With CCSD(T)//ωB97X-D3(BJ), we obtain for the dissociative attachment process e + SOF3 → F + SOF2⁻ in the gas phase (remark: not checked against measurements) a thermodynamic threshold energy at 0 K of -0.21 eV.
With PBEsol ΔSCF on r2SCAN+rVV10 geometries, we obtain for a surface O atom (bonded to 5 La; 3.2 Å below the surface's top heavy atom; one of 4 alike) of hydroxyl-terminated hexagonal La2O3(0001) with a surface OH density of 10.0 nm⁻² (remark: its lab check passed, but had no case like this; one of several forms of this termination; the surface is metastable, as it has a lower form; the substrate's O line converged slowly; a little less sure, as it converged slowly) a binding energy offset of the oxygen 1s photoemission peak from the substrate's own peak of -0.18 eV.
Calculations on an unsupported (0001) nanosheet of 6 cation layers taken from the wurtzite polymorph of ZnO (P6_3mc) (bare, faces named by its polarization as cut) with LDA on r2SCAN+rVV10 geometries (remark: not checked against measurements; the film left that phase as it relaxed, and what it became depends on the search) yield a slab energy in excess of the bulk crystal divided by the total area of both surfaces of 1.468 J/m^2, a ΔE vs. bulk WZ (P63mc) of 276.1 meV per cation and a vacuum-level shift on going from the negatively to the positively polarised face of 0.00 eV.
Calculations on the reaction O-InMe(dmp)* + H2O → O-In(OH)(dmp)* + CH4 (co-reactant's ligand exchange; following O-H* + InMe2(dmp) → O-InMe(dmp)* + CH4; the grafted In is bonded to two O of the surface; dmp = 3-dimethylaminopropyl) on OH-terminated amorphous InGaZnO4 (6.9 OH nm⁻²) (lateral cell size 1.16 nm²) with r2SCAN+rVV10 (remark: not checked against measurements; one patch of a glass that a learned potential made) yield an adsorption energy prior to reaction (negative values indicate binding) of -0.95 eV, an energy of the separated products relative to the separated reactants of -0.72 eV, a ΔE_rxn (separated reactants → separated products, best site found) of -1.31 eV, a ΔE (separated reactants → adsorbed products, before desorption) of -0.89 eV and an energy required to desorb the gaseous product of 0.17 eV.
With r2SCAN, we obtain for the Zr vacancy on Si-terminated CrB-type ZrSi(010) (ideal cut, lowest-energy termination) (remark: this method missed its lab check on pure metals' adatoms; uses lower magnetic states in which it wasn't relaxed) a barrier height for migration along the [001] direction of 2.60 eV, a Q∥ (E_f + Em) for diffusion parallel to [001], stoichiometric crystal at 300 °C of 4.89 eV, a migration energy barrier Em along [001] with respect to the path's lowest metastable configuration of 1.89 eV, a migration energy Em for motion across [001] of 2.77 eV, an effective diffusion barrier across [001], formation energy plus migration barrier, stoichiometric crystal at 300 °C of 5.06 eV and an Em across [001] (from the lowest metastable state on the path) of 2.03 eV.
Calculations on the polar Pca2₁ phase of ZrO2 with 3.12 cat.% Ca and compensating vacancies on 1.56% of O sites ((111) film biaxially strained by 0%, one Zr31CaO63 SQS, P reversal in 32 f.u., lowest path found, path unconstrained) with HSE06 on r2SCAN+rVV10 geometries (remark: not checked against measurements) yield a barrier height for polarization switching of 27.2 meV per formula unit.
With RPBE ΔSCF on r2SCAN+rVV10 geometries, we obtain for a C atom (in C5MoO5; bonded to O and Mo; one of 3 alike) of reacted Mo(CO)6 (split into C5MoO5 (on Mo and O) and CO (on Mo)) on (110) surface of molybdenum with a 2×1 superstructure of oxygen in threefold hollows at half-monolayer coverage (adsorbed at a surface density of 0.89 × 10¹⁴ per cm²) (remark: its lab check passed, but had no case like this; other products may be lower) a C 1s binding energy (referenced to the Fermi level, calibrated to one measured line) of 285.80 eV.
With r2SCAN+rVV10, we obtain for the band of the rock of CH3 bonded to N (mixed with the rock of CH3 bonded to C; skeletal bend at N bonded to two C and Hf; the 3rd highest in wavenumber of 3 such; one mode per cell) at the reacting site after the step N-H* + Hf(NEtMe)4 → N-Hf(NEtMe)3* + HNEtMe on saturated AlN(10-10) with one Al–NH2 bond per topmost Al and one N–H bond per topmost N (A_cell = 0.9 nm²) (remark: noisy force constants; the product may have lower forms) a band composition (share of the assigned motion) of 22 %.
With transition-state theory on rev-vdW-DF2//r2SCAN+rVV10, we obtain for the reaction HfCl4 → HfCl3* + Cl* at a full inhibitor layer of (dimethylamino)trimethylsilane (bound by SiMe3(NMe2) → SiC5H14N* + ½ H2; 2.0 per nm²), less one molecule per cell, on clean Cu(100) (1.01 nm² surface unit cell, gas-phase pressure of 10 Pa) (remark: not checked against measurements; with estimated vibrations) a kB T² d ln k/dT for the reaction from the adsorbed state at 250 °C of 0.34 eV, a log10 k_fwd (k_fwd in s⁻¹, adsorbed reactant) at 250 °C of 9.9, a log10 kr (reverse reaction, kr in s⁻¹) at 250 °C of 12.1 and a log10(forward TOF / s⁻¹) at 250 °C, without the back reaction of 4.1.
Calculations on the gas-phase ion-pair formation e⁻ + GaCl3(SMe2) → GaCl2(SMe2)⁺ + Cl⁻ + e⁻ with PBE0-D3(BJ)//ωB97X-D3(BJ) (remark: not checked against measurements) yield a thermodynamic threshold energy at 0 K of 7.29 eV.
Calculations on one helium atom captured by a single vacancy in nickel (Ni) (Fm-3m, cubic) (ferromagnetic, vacancies in equilibrium, under 1 bar of He, if no compound forms) with PBEsol on rescaled RPBE geometries (remark: not checked against measurements) yield a log10 of the helium solubility (atoms per host atom) at 100 °C of -53.3, a log10 of the helium solubility (atoms per host atom) at 400 °C of -32.2 and a log10 of the helium solubility (atoms per host atom) at 800 °C of -22.4.
With optB88-vdW//PBE0-D3(BJ), we obtain for the gas-phase reaction Rh(EtCp)(cod) → Rh(EtCp) + cod (cod: 1,5-cyclooctadiene) (remark: not checked against measurements) a ΔH_rxn at 298 K of 377.4 kJ/mol.
With r2SCAN+rVV10, we obtain for polar orthorhombic (Pca21) Hf0.5Zr0.5O2 with Mg on 3.12% of the cation sites and compensating vacancies on 1.56% of the O sites ((111) film at -3% biaxial strain, one quasi-random Zr16Hf15MgO63 cell, uniform polarization reversal through the tetragonal structure) (remark: the tetragonal structure is no minimum here, so the path may pass by others) a V‡ per cation site of 32.95 Å³ and a theoretical energy gap (at the transition state) of 4.22 eV.
Calculations on the (C_O–Sc_Hf) defect complex in baddeleyite-type hafnium(IV) oxide (charge +2, at a 3-fold site of O, C1 symmetry, local vibrational mode: the 2nd highest of 2, mainly a stretch of O-C) with RPBE at r2SCAN's lattice (remark: its lab check passed, but had no case like this; may lie within the host's longitudinal optical band) yield a harmonic frequency ω of 858 cm^-1.
Calculations on the (S_O–v_O) defect complex in quartz (silicon(IV) oxide) (P3221, trigonal) (M_tot = 1 μ_B at q = -1, M_tot = 0 μ_B at q = -2, metastable state at q = -2) with HISS (remark: the same atoms are lower as another defect; such barriers missed their lab check, and real ones can be far lower) yield a classical barrier for electron capture at charge state -1 (configuration-coordinate diagram) of 0.59 eV and a Marcus barrier height for electron trapping at the defect with charge -1 of 0.43 eV.
With a collision-limit estimate on PBE0-D3(BJ), we obtain for the gas-phase reaction TiF4(NHMe2) → TiF4 + HNMe2 (remark: not checked against measurements) an upper-limit estimate of log10(k∞ / s⁻¹) at T = 200 °C of 8.4, an upper-limit estimate of log10(k∞ / s⁻¹) at T = 300 °C of 10.1 and an upper-limit estimate of log10(k∞ / s⁻¹) at T = 400 °C of 11.3.
With one-shot HSE06 on r2SCAN+rVV10 orbitals and geometries, we obtain for a (100) slab in vacuum with 7 cation layers cleaved from bulk rock-salt MgO (space group Fm-3m) (3×3 cell, bare, doped with 1 Ca for Mg per 79 Å² cell, dopants in the second cation layer) (remark: the same calculation in r2SCAN+rVV10 missed its lab check) a segregation energy from the film's middle (negative if favorable) of -0.037 eV per Ca.
Calculations on an O atom (bonded to 2 In and 2 Zn; 3.21 Å from the defect) at interstitial H (charge -1; as a hydroxyl; nearest metals Zn at 2.5 Å, Zn at 2.6 Å, Zn at 2.7 Å, In at 2.8 Å and Zn at 3.0 Å) in amorphous In-Zn oxide (In:Zn = 1:1) with r2SCAN (remark: not checked against measurements; a learned potential made the glass; it may ionize in a larger cell; metals trap two of the electrons, and in HSE06 such forms are almost never as stable as charge +1; includes a lasting rearrangement of the glass; without the cell's charged background, about 0.2 eV higher per unit of positive charge; with the core hole its sign may differ) yield an initial-state contribution to the O 1s binding energy shift from the average over O atoms in the defect-free film of 0.09 eV and a ΔEB(O 1s, initial state) with respect to the same site in the defect-free cell of -0.14 eV.
Calculations on the product complex for the gas-phase ligand-exchange reaction CuCl + SiH2I2 → CuI + SiH2ClI (singlet state) with PBE0-D3(BJ)//ωB97X-D3(BJ) (remark: not checked against measurements) yield a ΔH_298 with respect to the isolated reactants of -146.3 kJ/mol.
With optB88-vdW//rev-vdW-DF2, we obtain for the reaction NH3* + F* → NH2* + HF* on Rh(111) precovered with 6.0 N per nm² (lateral cell area: 1.01 nm²) (remark: the same calculation in rev-vdW-DF2 missed its lab check on clean surfaces' barriers; the layer has a lower arrangement that the search missed; a lower minimum lies just before the saddle) an Ea relative to separately adsorbed reactants of 0.95 eV.
Calculations on an F atom (bonded to Mo; F-Mo 1.83 Å; one of 2 alike) of intact adsorbed MoF6 on bare Co(0001) (coverage 1.19 per nm²) with r2SCAN+rVV10 (remark: at best metastable, as a reacted form is lower) yield a vertical position with respect to the top non-H surface atom prior to adsorption of 4.2 angstrom.
With r2SCAN, we obtain for an In atom (neighbours O at 2.09, 2.12, 2.17, 2.18, 2.19 and 2.26 Å; nearest metal Ga at 2.87 Å; 2.56 Å from the defect) at interstitial H (charge +1; as a hydroxyl; nearest metals In at 2.6 Å, In at 2.6 Å, In at 2.9 Å, In at 3.2 Å and Ga at 3.4 Å) in a-In-Ga-O (cation ratio In:Ga = 2:1) (remark: such values missed their lab check, which had only other elements; a learned potential made the glass) a ¹¹⁵In NQCC (C_Q) of -142 MHz and a quadrupolar asymmetry parameter ηQ of 0.60.
Calculations on a vacancy of Ga next to a vacancy of P in zinc-blende GaP (F-43m) (charge +1, spin 1/2, about Cs symmetry, nucleus: Ga with 4 P at 2.31 to 2.41 Å, 4.48 Å from the atom with the most spin, mean of 2 alike) with HSE06 (remark: the isotropic part lacks core polarization) yield a ⁶⁹Ga isotropic hyperfine coupling of -16.5 MHz and a dipolar hyperfine coupling T(⁶⁹Ga) (A∥ = A_iso + 2T) of -0.45 MHz.
With LAK on r2SCAN geometries, we obtain for an O atom (bonded to 2 In and 2 Zn; 2.34 Å from the defect) at interstitial H (charge -1; as H on metal; nearest metals Zn at 1.6 Å, Zn at 1.7 Å, In at 2.7 Å, Zn at 2.7 Å and In at 2.8 Å) in a-In-Zn-O (cation ratio In:Zn = 1:3) (remark: such values missed their lab check; a learned potential made the glass; usually not the lowest form at this charge) a ¹⁷O NMR quadrupolar coupling parameter C_Q of 1.56 MHz.